DFT results

rev-vdW-DF2 gives MoOBr adsorbed on Si-terminated Mo3Si(110) precovered with 17.7 Si per nm² (1.35 nm² cell) (remark: the surface itself rearranges; the search may have missed a lower arrangement of the layer) a shortest bond from adsorbate Mo to surface Si of 2.43 Å, a shortest bond from adsorbate O to surface Si of 1.65 Å, a Mo-Br bond length within the adsorbate of 2.48 Å and a Mo-O bond length within the adsorbate of 1.97 Å.